Calculated properties

Task: estimate the DFT-PBEsol result for the W adatom on Si/W-terminated W5Si3-type W5Si3(101) (ideal truncation of the bulk crystal) (remark: the same calculation in r2SCAN missed its lab check on pure metals' adatoms; its lowest form is W on Si's site plus Si adatom; a lower path may exist; another, rearranged cut of this plane is lower; this ideal face wouldn't be stable in equilibrium; the path runs obliquely to this direction).
Answer: migration barrier (along [-1-11]) 2.01 eV, activation energy of diffusion, formation plus migration (along [-1-11], stoichiometric crystal at 300 °C) 2.88 eV, migration barrier counted from the lowest metastable state on its path (along [-1-11]) 1.91 eV, saddle-point energy relative to the unreconstructed defect (along [-1-11]) 1.91 eV, migration barrier (across [-1-11]) 2.01 eV and activation energy of diffusion, formation plus migration (across [-1-11], stoichiometric crystal at 300 °C) 2.88 eV

Task: estimate the RPBE result for diffusion of the interstitial N in bulk L12 Al3Sc (remark: not checked against measurements).
Answer: migration barrier 0.90 eV